Computed values

compound, system, functional, remark, shortest Sb-Ti distance from the solute [Å], shortest Sb-Si distance from the solute [Å], shortest Sb-C distance from the solute [Å], atoms-in-molecules (AIM) charge of the Sb solute atom [e], Hirshfeld magnetic moment of the Sb solute [μ_B], Voronoi volume VV of solute Sb [Å^3]
substitutional Sb on a Si site at the C54 TiSi2(001)/bilayer graphene coincidence interface, "most stable site, one solute atom per 0.59 nm², matched at 1:4 surface cells, rotated by 0.1°, graphene strained by -2.8% and -3.4%, with a the shortest axis and c the longest", r²SCAN+rVV10, "an idealized interface, with no sites tried inside the graphene", 2.70, 2.74, 3.29, -0.42, 0.00, 20.6